Computed values

Q: What does MS0 give for WO3 (space group P21/c)?
A: The formation energy from the elements is -2.17 eV per atom.
In the lab, WO3 (monoclinic, P21/c) shows a formation enthalpy of -842.7 kJ/mol (298 K).

Task: estimate the TM result for SnTeH2 (space group R-3m) (remark: doubtful: it includes the strain energy of another functional's geometry).
Answer: formation energy from the elements 0.33 eV per atom

Task: estimate the PET-MAD-S 1.6 (machine-learned potential) result for TaNbBi2 (space group Pmm2).
Answer: formation energy from the elements 0.35 eV per atom

Q: What does HSE06 give for TlGe2Sb (space group I-42d)?
A: The formation energy from the elements is 0.21 eV per atom.

Task: estimate the PBEsol+D3(BJ) result for Hg4SSe2Te (space group R3m).
Answer: formation energy from the elements -0.16 eV per atom

Q: What does optB88-vdW give for Ga2Si2O7 (space group C2/m)?
A: The formation energy from the elements is -2.51 eV per atom.

Q: What does r²SCAN+D3(BJ) give for AgGaP2Se6 (space group C2)?
A: The formation energy from the elements is -0.27 eV per atom.

Task: estimate the r2SCAN result for Ba2ScTaO6 (space group P4/mmm).
Answer: formation energy from the elements -3.48 eV per atom